GGA-PBE predicts that the (010) surface plane of ordered Ge0.125Si0.875 (No. 35) (slab thickness 4.7 Å, H-passivated) has a surface formation energy with respect to the bulk and H2 molecules of 0.419 J/m2.

GGA-PBE gives the (001) surface plane of FeB-type BMn (No. 62) (thickness t = 6.2 Å) a near-Fermi-level density of states (DOS, window half-width ≈ 0.2 eV) of 0.730 states/eV per atom, a spin polarisation near the Fermi level of 22.38 % and a maximum atom-resolved spin moment of 2.520 μB.

GGA-PBE predicts that a W substitutional on Mo in KMo3S3 (No. 176) (sublattice concentration 1/12) (remark: doubtful: it includes the strain energy of another functional's geometry) has a ΔE_sub of 0.40 eV.

vdW-DF predicts that FeNiPdPt (No. 47) (remark: doubtful: it includes the strain energy of another functional's geometry) has a formation energy of -0.08 eV per atom.

r²SCAN predicts that the (11-20) surface plane of Al2AsInP2 (No. 156) (thickness t = 6.0 Å) has an electron affinity (EA) of 4.89 eV.

GGA-PBEsol predicts that the (010) surface plane of N2OSiTi (No. 9) (thickness t = 5.8 Å) has an electron affinity (EA) of 3.27 eV.

AM05 gives ordered NiGe0.25Si0.75 (No. 38) a near-Fermi-level density of states (DOS, window half-width ≈ 0.4 eV) of 0.302 states/eV per atom.

GGA-PBEsol predicts that a neutral C interstitial in NiSi2 (I4/mcm) (under +0.8% of biaxial strain in the (001) plane, 24-atom cell) has a largest host-atom relaxation distance of 0.358 Å.

r²SCAN gives a two-dimensional (2D) nanosheet of BiGeSbTe4 (No. 8) (2-layer-thick film) (remark: doubtful: the gap is so narrow that the bands may be crossed or inverted) a calculated minimum vertical band gap of 0.041 eV. Experimentally, bulk BiGeSbTe4 (trigonal, R-3m) has a band gap of 0.2 eV.

MS2 predicts that a two-dimensional (2D) nanosheet of HfSSe (No. 156) (2-layer-thick film) (remark: doubtful: it includes the strain energy of another functional's geometry) has a cleavage energy E_cl of -0.01 J/m2.

r2SCAN+rVV10 predicts that neutral antisite Se on the S sublattice in ordered AlSe0.75S0.25 (No. 156) (32-atom cell, μ_i = μ_i(pure element)) (remark: doubtful: it includes the strain energy of another functional's geometry) has a defect formation enthalpy ΔH_f of 0.40 eV.

GGA-PBEsol gives the (11-20) surface plane of C4Si3Ti (No. 156) (thickness t = 6.3 Å) an electron affinity (EA) of 4.04 eV.

r2SCAN+rVV10 predicts that the (11-20) surface of LiSbTe2 (P-3m1) (8.5 Å film) has an electron affinity (EA) of 4.13 eV.

BLYP gives the (11-20) surface plane of BiNi2SbY2 (No. 160) (thickness t = 6.8 Å) (remark: doubtful: it includes the strain energy of another functional's geometry) a surface energy γ of 0.96 J/m2.

GGA-PBEsol gives a neutral vacant Sc site (site 2 of 2) in ordered Sc0.5Ga0.25Al0.25N (No. 82) (32 atoms per supercell) (remark: doubtful) a net spin magnetization integrated over the cell of 0.998 μB.

WC predicts that the (100) surface plane of Ba2Ge4Ni5 (No. 12) (thickness t = 5.4 Å) (remark: doubtful: it includes the strain energy of another functional's geometry) has a surface energy γ of 1.24 J/m2.